chalcopyrite silver thioaluminate by GAM -> shear modulus (Hill average) 22.71 GPa, Young's modulus (Hill average) 59.88 GPa, elastic constant C11 77.64 GPa, elastic constant C12 41.89 GPa, elastic constant C13 46.23 GPa, elastic constant C33 70.18 GPa
As3Ga4InN2 [R3m] by PBEsol -> shear modulus (Hill average) 38.01 GPa, Young's modulus (Hill average) 98.61 GPa, elastic constant C11 125.6 GPa, elastic constant C12 55.36 GPa, elastic constant C13 46.87 GPa, elastic constant C33 187.3 GPa
WRh4Pt4 [I4/mmm] by MACE-MPA-0 (machine-learned potential) -> shear modulus (Hill average) 118.2 GPa, Young's modulus (Hill average) 308.5 GPa, elastic constant C11 427.9 GPa, elastic constant C12 156.6 GPa, elastic constant C13 208.0 GPa, elastic constant C33 373.2 GPa
Co4MoNbTi6 [I4/mmm] by MACE-MPA-0 (machine-learned potential) -> shear modulus (Hill average) 37.60 GPa, Young's modulus (Hill average) 104.5 GPa, highest zone-centre vibration of the computed cell 290.2 cm⁻¹, energy of mixing from Ti3MoCo2 and Ti3NbCo2 in the P4/mmm structure 13.16 meV/atom, Poisson's ratio (Hill average) 0.390, longitudinal speed of sound in a polycrystal 5.497 km/s